DFT results

With DFT-r2SCAN, we obtain for Ag$_{2}$Au$_{9}$Zn$_{4}$ (P$\bar{3}$m1, No. 164) an Im ε$_{inter}$ at ħω = 0.5 eV of 96, an Im ε$_{inter}$ at ħω = 0.75 eV of 48, an Im ε$_{inter}$ at ħω = 1 eV of 26, an Im ε$_{inter}$ at ħω = 1.25 eV of 17, an Im ε$_{inter}$ at ħω = 1.5 eV of 16 and an Im ε$_{inter}$ at ħω = 2 eV of 8.2. With DFT-r2SCAN, we obtain for La$_{3}$RuC$_{4}$ (C2/m, No. 12) an Im ε$_{inter}$ at ħω = 3 eV of 8.6 and an Im ε$_{inter}$ at ħω = 5 eV of 7.4. Calculations on HfPd$_{2}$Zn (Fm$\bar{3}$m, No. 225) with DFT-r2SCAN yield an Im ε$_{inter}$ at ħω = 3 eV of 10 and an Im ε$_{inter}$ at ħω = 5 eV of 8.7. With DFT-r2SCAN, we obtain for Ta$_{3}$Ni$_{4}$ (I4/mmm, No. 139) an Im ε$_{inter}$ at ħω = 0.5 eV of 26, an Im ε$_{inter}$ at ħω = 0.75 eV of 29, an Im ε$_{inter}$ at ħω = 1 eV of 25, an Im ε$_{inter}$ at ħω = 1.25 eV of 19, an Im ε$_{inter}$ at ħω = 1.5 eV of 20 and an Im ε$_{inter}$ at ħω = 2 eV of 25.